interstitial H in amorphous In-Ga-Zn oxide (In:Ga:Zn = 1:1:4), 156-atom sample no. 3 by DFT (r2SCAN) (remark: a learned potential made the glass; not checked against measurements) => all-O-site mean energy relative to the global minimum found, q = +1 0.78 eV, σE over all O sites, q = +1 0.34 eV
SiH3Cl* on Si-terminated NiSi2(111) by rev-vdW-DF2 => ΔZPE of adsorption 0.02 eV, sum of net atomic Bader charges over the adsorbate -0.03 e, ΔWF on adsorption, 1.15 nm² per adsorbate -0.13 eV, highest harmonic vibrational frequency of the adsorbate 2191 cm^-1